monoclinic AgIn(1 0 0) slab in P21/m, No. 11, slab thickness = 13.0 Å by HISS (remark: doubtful: it includes the strain energy of another functional's geometry) → surface energy 0.56 J/m²
trigonal Mo2CrRuN4(11-20) slab in P3m1, No. 156, slab thickness = 5.6 Å by SevenNet-0 (machine-learned potential) → surface energy 0.76 J/m²
AuCu8 in I4/mmm, (100) surface, 11.6 Å film by PET-OMAD-S (machine-learned potential) → surface energy 1.84 J/m²
hexagonal HfTe(11-20) slab in P-6m2, No. 187, slab thickness = 11.1 Å by TM (remark: doubtful: it includes the strain energy of another functional's geometry) → surface energy 1.36 J/m²